| Crystal | Symmetry | Case | Method | Remark | Result |
|---|---|---|---|---|---|
| ordered WHf0.5Ti0.5O4 | Cmm2 | - | DFT (r2SCAN) | - | volume 11.4 Å³/atom |
| ordered Ta3Sn0.5Ge0.5 | Pm-3 | Si atom occupying a Ge lattice site, 1 out of 4 | DFT-PBEsol | - | lattice constant a 5.189 Å; mean distance from the doped site to its 12 nearest neighbours 2.862 Å; change in volume per atom -0.290 % |
| PdAu | - | film with its surfaces parallel to the (001) planes, approximately 12 Å thick, {111} in cubic notation | DFT-PBEsol | - | work function 5.42 eV |
| RuIrCu6Al8 | Cmmm | - | DFT-PBE | - | lattice constant a 6.012 Å; lattice constant b 23.03 Å; lattice constant c 3.111 Å |
| CrTaO4 (100) | Pmn2_1 | 6.1 Å thick film | DFT-PBEsol | - | mean distance to the nearest neighbour 1.820 Å; distance between the film's outermost nuclei 6.170 Å; shortest distance between two atoms 1.734 Å |
| InScNP (11-20) | R3m | 5.6 Å thick film | DFT-PBE | - | electron affinity 3.85 eV |
| ordered Mg0.75Cd0.25F2 | Pmmm | neutral vacant Mg site (site 3 of 3), 36-atom supercell | DFT-PBEsol | doubtful | net spin moment of the cell 2 μB |
| Bi2NbVO8 | I-4m2 | - | DFT-PBEsol | - | density 6.403 g/cm³; mean distance to the nearest neighbour 1.881 Å; lattice constant a 7.372 Å; lattice constant c 6.582 Å; mean distance from V to its 4 nearest neighbours 1.721 Å; mean distance from Nb to its 4 nearest neighbours 1.843 Å |